Computed values

LaAu [Pnma, #62] (relaxed using the r2SCAN functional, b the shortest axis and a the longest) was studied in r2SCAN with spin–orbit coupling, where its product ρλ of resistivity and mean free path (constant mean free path, along a) equals 38.0 ×10⁻¹⁶ Ω m², its product ρλ of resistivity and mean free path (constant mean free path, along b) equals 36.0 ×10⁻¹⁶ Ω m², its product ρλ of resistivity and mean free path (constant mean free path, along c) equals 27.6 ×10⁻¹⁶ Ω m² and its product ρλ of resistivity and mean free path (constant mean free path, from the conductivity's mean over directions) equals 33.2 ×10⁻¹⁶ Ω m².

Within HSE06 on r2SCAN geometries, an In atom (bonded to 6 O; 3.73 Å from the defect) at interstitial H (charge +1; as a hydroxyl; nearest metals In at 2.6 Å, In at 2.6 Å, In at 2.8 Å, Ga at 3.3 Å and In at 3.3 Å) in amorphous InGaZnO4 (remark: such values missed their lab check, which had only other elements; a learned potential made the glass) is found to have a quadrupole coupling C_Q of ¹¹⁵In of 71 MHz.

Within transition-state theory on optB88-vdW//r2SCAN+rVV10, the reaction [C2H3O2]* + Ru(dmpd)2 → dmpd* + [C2H3O2]Ru(dmpd)* (Ru(dmpd)2 = bis(2,4-dimethylpentadienyl)ruthenium) at a full inhibitor layer of acetic acid (bound by AcOH → C2H3O2* + ½ H2; 7.6 per nm²) on bare Ru(0001) slab (10 Pa gas pressure, 1.57 nm² cell) (remark: not checked against measurements; a surface atom is drawn up, over an unknown barrier; from a constrained structure, not a true saddle; its electronic state is in doubt; the final products' energy is unknown; with estimated vibrations) is found to have a log10 of the net rate per site in s⁻¹, ignoring competing reactions (150 °C) of -88.7, a log10 of the net rate per site in s⁻¹, ignoring competing reactions (250 °C) of -72.3 and a log10 of the net rate per site in s⁻¹, ignoring competing reactions (350 °C) of -61.1.

As-substituted Si3Ge (P-4m2, 2.08% of Ge atoms replaced, dopant density 2.5×10²⁰ cm⁻³) (non-SOC calculation, ordered alloy host at its undoped r2SCAN lattice constants, periodic neutral impurity array) was studied in r2SCAN meta-GGA (remark: the same calculation in HSE06 missed its lab check; the sampled k-points may miss some valleys), where its optical effective mass (undoped host with as many electrons in jellium) equals 0.436 m_e and its unscreened plasma energy (undoped host with as many electrons in jellium) equals 0.892 eV.

Br⁺ fragment ion production via e⁻ + PF2Br → PF2 + Br⁺ + 2e⁻ in the gas phase was studied in CCSD(T)//ωB97X-D3(BJ) (remark: not checked against measurements), where its thermochemical threshold energy at 0 K equals 14.61 eV.

the reaction cyclo[CH2CHCHCHCHCH]* → C6H6* + H* on Si-terminated C54-TiSi2(111) was studied in r2SCAN+rVV10//rev-vdW-DF2 (remark: the same calculation in rev-vdW-DF2 missed its lab check), where its activation barrier from the adsorbed reactant equals 0.59 eV.

an O vacancy with added S near the interface of amorphous HfO2 on amorphous InGaZn4O7 (0.6 Å into the amorphous InGaZn4O7 from interface 1) was studied in r2SCAN meta-GGA (remark: one site in one model; not checked against measurements), where its binding energy (positive if bound) relative to a free S atom (charge +1 before and after) equals 3.64 eV and its binding energy (positive if bound) relative to a free S atom (charge 0 before and after) equals 5.06 eV.

Within binary-encounter-Bethe (BEB) theory on Hartree-Fock orbitals with an ωB97M-V threshold, gaseous Ag(MeCp) (name: (methylcyclopentadienyl)silver) (remark: not checked against measurements; Hartree-Fock's electronic state may differ from DFT's) is found to have a peak total electron-impact ionization cross section of 19.9 Å² and an electron energy at the peak of the ionization cross section of 72 eV.

Within r2SCAN+rVV10, layered hexagonal (held flat) Al0.75Sc0.25N with La on 8.33% of the cation sites (clamped to the wurtzite phase's (0001) plane at -1% biaxial strain, one quasi-random Al32Sc12La4N48 cell) (remark: not checked against measurements) is found to have an energy relative to the wurtzite film of 408.5 meV per formula unit.

Within r2SCAN+rVV10, Mg lattice-matched in-plane to an Mo(100) substrate (1 ML) (remark: the slab's magnetism may be an artefact) is found to have a work function of 3.18 eV, a shortest distance from the first layer to substrate Mo of 2.85 Å, a Bader charge per atom of the first layer of 1.29 e and a magnitude of the top layer's Hirshfeld spin moment per atom of 0.00 μB.

Within RPBE, carbon at the Σ11 [1-10](113) symmetrical tilt grain boundary in body-centered cubic molybdenum (solute coverage 1.01 atoms/nm²) (remark: the same calculation in r2SCAN missed its lab check) is found to have a segregation energy from its most stable site in bulk Mo (negative if bound) (most stable site) of -2.78 eV.

outward diffusion of S at the Al-terminated θ-CuAl2(001) surface (1.4 S atoms/nm², from its most stable site 2.15 to 5 Å deep to that on the surface) was studied in RPBE on rescaled rev-vdW-DF2 geometries (remark: not checked against measurements), where its overall barrier (without zero-point energy) equals 0.54 eV.

the gas-phase dissociative ionization e⁻ + TiF4(PMe3) → TiF3(PMe3)⁺ + F + 2 e⁻ was studied in B2GP-PLYP-D3(BJ)//ωB97X-D3(BJ) (remark: not checked against measurements), where its thermochemical threshold energy at 0 K equals 11.81 eV.

Within PBEsol on HSE06 geometries, the N-vacancy pair (N(O)–Va(O)) in wurtzite ZnO [P63mc, #186] (charge 0, spin 1/2, about Cs symmetry, nucleus: Zn with 3 O at 1.94 to 1.95 Å, with the most spin, mean of 2 alike) (remark: this charge is never the stable one) is found to have a quadrupole coupling eQVzz/h of ⁶⁷Zn of 40.0 MHz and a net spin on the atom (in its Voronoi cell) of 0.142 electrons.

Within r2SCAN meta-GGA, the γ-line for a rigid shift of 1/2[1-11] on the (110) plane of RhAl [Pm-3m, #221] (3% out-of-plane compression, with work against the resulting constant stress counted in the energy) (remark: not checked against measurements) is found to have a greatest restoring stress (relaxed only along the normal) of 16.73 GPa and a fault energy after the whole slip (relaxed only along the normal) of 1673 mJ/m².

Within r2SCAN meta-GGA, an O atom (bonded to 1 In, 1 Ga and 1 Zn; 3.26 Å from the defect) at an O vacancy holding one H (charge +1; as H on metal; the missing O was bonded to 1 In and 2 Zn; nearest metals Zn at 1.8 Å, Zn at 1.9 Å, In at 2.8 Å, Zn at 2.8 Å and Zn at 3.3 Å) in a-In–Ga–Zn–O with cation ratio In:Ga:Zn = 1:1:2 (remark: not checked against measurements; a learned potential made the glass; without the cell's charged background, about 0.2 eV higher per unit of positive charge; with the core hole its sign may differ) is found to have an initial-state O 1s binding-energy shift (relative to its element's mean in the defect-free film) of -0.10 eV and an initial-state O 1s binding-energy shift (relative to the same atom without the defect) of 0.09 eV.

Within PBEsol on HSE06 geometries, the N-H pair (N(O)–H(i)) in α-quartz SiO2 (charge -1, spin 1/2, about C1 symmetry, nucleus: O with 2 Si at 1.59 to 1.66 Å, 2.58 Å from the atom with the most spin) (remark: this charge is never the stable one) is found to have an isotropic ¹⁷O hyperfine coupling a of -140 MHz, an axial ¹⁷O hyperfine coupling b (A∥ = a + 2b) of -4.69 MHz, a quadrupole coupling eQVzz/h of ¹⁷O of -5.43 MHz and a net spin on the atom (in its Voronoi cell) of 0.052 electrons.

Ag on Ti's site in rutile TiO2 [P42/mnm] (net spin 1 μB at charge -2 and 0 μB at charge -3) was studied in r2SCAN + one-dimensional multiphonon theory with HSE06 coupling (remark: depends on the cell's size; the host also self-traps holes; from an extrapolated curve; other routes probably dominate; depends on where the coupling is taken; such values missed their lab check badly, and real capture can be far faster), where its direct multiphonon capture cross-section at 300 K (hole capture at charge -3) equals 9.7e-21 cm².

Within harmonic transition-state theory on r2SCAN+rVV10//rev-vdW-DF2, the reaction Si(CH3)2(N(CH3)2)* → N(CH3)2* + Si(CH3)2* on W(110) (remark: the same calculation in rev-vdW-DF2 missed its lab check on barriers) is found to have a log10 of the forward rate constant in s⁻¹ (200 °C) of 6.4, a log10 of the forward rate constant in s⁻¹ (300 °C) of 7.7, a log10 of the forward rate constant in s⁻¹ (400 °C) of 8.6 and a log10 of the backward rate constant in s⁻¹ (300 °C, per site at unit coverages) of 4.6.

An O atom (bonded to 1 H at 0.97 Å and 2 In at 2.11 to 2.14 Å; bonded to the added H; 5.0 Å into the amorphous InGaZnO4 from the interface) at interstitial H (charge +1; 5.8 Å into the amorphous InGaZnO4 from the interface) in a stack of a-HfO2 on a-InGaZnO4 was studied in r2SCAN ΔSCF on HSE06 geometries (remark: atoms' shifts narrowly missed their lab check; one small model of the interface; includes a wider rearrangement of the stack), where its core-level O 1s binding-energy shift (relative to the same atom without the defect) equals 1.89 eV.

Within r2SCAN meta-GGA, Cl on O's site in amorphous In-Ga-Zn oxide (In:Ga:Zn = 4:1:1) (at an O site originally bonded to In at 2.12 Å, In at 2.15 Å, In at 2.17 Å, In at 2.20 Å) (remark: a learned potential made the glass; not checked against measurements; one site in one model) is found to have a reaction energy of filling the O vacancy (negative if favourable) (from ½Cl2, charge 0 when empty and +1 when filled, Fermi level at the conduction band minimum) of -1.95 eV and a reaction energy of filling the O vacancy (negative if favourable) (from ½Cl2, charge +2 when empty and +1 when filled, Fermi level at the conduction band minimum) of -0.46 eV.

the aqueous cleavage of the Si-N bond of Si(NH2)3-NH2 (a cluster model of silicon nitride) by HF with H3PO4 (3 further explicit waters, etchant at 1 mol/L, its parts already together, associative path) was studied in ωB97M-V/C-PCM//B3LYP-D4 (remark: this method missed its lab check; the change with temperature is unreliable; ωB97M-V's Si-N barriers are far below those from measured etch rates), where its log10 of the Eyring rate per bond in s⁻¹ (80 °C, 1 mol/L of preassociated etchant) equals -2.2 and its log10 of the Eyring rate per bond in s⁻¹ (160 °C, 1 mol/L of preassociated etchant) equals 0.7.

a free-standing (100) slab of monoclinic (P21/c) Hf0.5Zr0.5O2 with 6 cation layers (Hf planes alternating with Zr planes, no capping or adsorbates) was studied in r2SCAN+rVV10 (remark: this method missed its lab check), where its change from the bulk in the spacing between cation layers 1 and 2 (counted from the surface, mean of both faces) equals -2.1 %, its change from the bulk in the spacing between cation layers 2 and 3 (counted from the surface, mean of both faces) equals 0.2 % and its change from the bulk in the spacing between cation layers 3 and 4 (counted from the surface, mean of both faces) equals -0.3 %.

A Zn atom (bonded to 4 O and 1 H; to 4 O without the defect; 1.79 Å from the defect) at interstitial H (charge -1; as H on metal; nearest metals Zn at 1.6 Å, Zn at 1.8 Å, Ga at 2.8 Å, Ga at 2.9 Å and Ga at 3.1 Å) in amorphous gallium zinc oxide with an atomic Ga:Zn ratio of 1:2 was studied in r2SCAN meta-GGA (remark: not checked against measurements; a learned potential made the glass; usually not the lowest form at this charge; without the cell's charged background, about 0.2 eV higher per unit of positive charge; with the core hole its sign may differ), where its initial-state Zn 1s binding-energy shift (relative to its element's mean in the defect-free film) equals 0.04 eV and its initial-state Zn 1s binding-energy shift (relative to the same atom without the defect) equals -0.14 eV.

Within HSE06 on r2SCAN geometries, Hf-substituted InGaZnO4 (R3m, 25% of the In sublattice, 3.1×10²¹ cm⁻³) (Ga/Zn layer-ordered crystal, periodic neutral dopants, pristine r2SCAN cell, no SOC) (remark: not checked against measurements) is found to have a number of free electrons per dopant of 1 and a computed band gap of the undoped host of 2.996 eV.

Pb [Fm-3m] was studied in r2SCAN with spin–orbit coupling (remark: not checked against measurements; the lattice has imaginary phonons at 295 K in one or more functionals), where its Fermi surface area summed over both spins equals 35.4 Å⁻², its mean Fermi velocity equals 13.4 ×10⁵ m/s and its density of states at the Fermi level equals 0.526 states/(eV atom).

The reaction [C4H9S]* + AlMe2(OiPr) → Me* + [C4H9S]AlMe(OiPr) (AlMe2(OiPr) = isopropoxodimethylaluminium) at a full inhibitor layer of butanethiol (bound by BuSH → C4H9S* + ½ H2; 6.1 per nm²) on bare Cu(111) slab (10 Pa gas pressure, 1.48 nm² cell) was studied in transition-state theory on r2SCAN+rVV10 (remark: not checked against measurements; from a constrained structure, not a true saddle; the final products' energy is unknown; with estimated vibrations), where its log10 of the net rate per site in s⁻¹, ignoring competing reactions (150 °C) equals -40.2, its log10 of the net rate per site in s⁻¹, ignoring competing reactions (250 °C) equals -32.9 and its log10 of the net rate per site in s⁻¹, ignoring competing reactions (350 °C) equals -27.8.

Within r2SCAN+rVV10//rev-vdW-DF2, N/Ti-terminated TiN(100) with adsorbed cyclo-CCHCHCHCH (remark: the same calculation in rev-vdW-DF2 missed its lab check) is found to have a formation energy (against CH4(g) and H2(g)) of 6.68 eV.

Within r2SCAN meta-GGA, the Al adatom on Al/Sc-terminated C15 Al2Sc(110) (most stable termination, unreconstructed) (remark: not checked against measurements; uses lower magnetic states in which it wasn't relaxed; this ideal face wouldn't be stable in equilibrium) is found to have a Vineyard attempt frequency (along [-110]) of 20 THz and a magnitude of the saddle's imaginary frequency (along [-110]) of 2.1 THz.

molecular O2 trapped interstitially in an amorphous In/Ga/Zn oxide, In:Ga:Zn = 3:1:1 (at a void-edge site hosting molecular O2 (S = 1) at q = 0, neither O coordinated to a metal, EF = EC, O2 gas reference) was studied in HSE06 hybrid DFT (remark: a learned potential made the glass; not checked against measurements, and a related check on crystals missed; without dispersion; one site in one model; includes a lasting rearrangement of the glass), where its formation energy (charge -1) equals 0.85 eV and its formation energy (charge -2) equals 0.43 eV.

Within r2SCAN+rVV10//rev-vdW-DF2, the reaction Mo(PF3)6* → Mo(PF3)5* + PF3* on Si-terminated tetragonal MoSi2(112) precovered with 15.7 Si per nm² (lateral cell area: 1.65 nm²) (remark: the same calculation in rev-vdW-DF2 missed its lab check on clean surfaces' barriers; the surface itself rearranges; the layer rearranges into a lower form than its reference; the search may have missed a lower arrangement of the layer; the layer is metastable) is found to have an activation barrier from the adsorbed reactant of 1.10 eV, a reverse activation barrier from the separately adsorbed products of 1.71 eV and an energy of the transition state relative to the gas-phase reactant of -0.05 eV.

near-interfacial V_O defect with one H atom added, a-Al2O3 on a-InGaZnO4 (z = 0.4 Å into amorphous Al2O3, with z = 0 at interface 2) was studied in HISS (remark: one site in one model; includes a wider rearrangement of the stack; an unsure charge correction; a lower structure may be missing; the passivant doesn't stay bonded at the defect; not checked against measurements), where its passivation reaction energy (negative if exothermic) exchanging atoms with H2 molecules (Fermi level at mid-gap of amorphous InGaZnO4) equals -2.66 eV.